First-principles data

clean (0001) facet of α-Al2O3, etch step *AlF + HF(g) → *AlF-F + H (on 1 O) (HF splitting its H-F bond; once the site has reacted with 1 HF), surface area of 1.37 nm² per cell by rev-vdW-DF2//r²SCAN+rVV10 (remark: not checked against measurements) -> pre-reaction adsorption energy, negative for a bound state -0.67 eV, energy of the product relative to the separated reactants -0.28 eV, energy change for the same dissociation on going from isolated reactants to the most stable product identified (whose bonding need not match the equation) -0.69 eV
PH3 adsorbed on a free monolayer of h-BN, coverage 0.74 per nm², intact by r²SCAN+rVV10 -> sum of the net atomic Bader charges over the adsorbate 0.00 e, VL shift upon adsorption -0.02 eV